DFT results

bare W(110), surface W atom (bonded to 10 W, and to N and Sn of the adsorbate; 0.1 Å above the adsorbate-free surface's top heavy atom; one of 3 alike) beside reacted Sn(NMe2)4 (split into C4H12N2Sn (on W) and 2 × C2H6N (on W)), coverage 0.88 per nm² | PBEsol ΔSCF on r2SCAN+rVV10 geometries (remark: its lab check passed, but had no case like this; other products may be lower) | W 4f7/2 binding energy (referenced to the Fermi level, calibrated to one measured line): 31.30 eV | tungsten 4f7/2 core-electron binding energy shift (ΔCEBE) from the same level in the substrate: -0.09 eV